According to DFT (PBEsol), tetragonal NaBaBi (space group No. 129) has a shear modulus (Hill average) of 15.71 GPa, a Young's modulus (Hill average) of 39.10 GPa, an elastic constant C11 of 51.42 GPa, an elastic constant C12 of 13.38 GPa and an elastic constant C13 of 17.02 GPa.
At the DFT-LDA level, tetragonal Si₅GeSn₄ (space group No. 119) (at 8 GPa) shows a calculated smallest direct gap of 0.185 eV.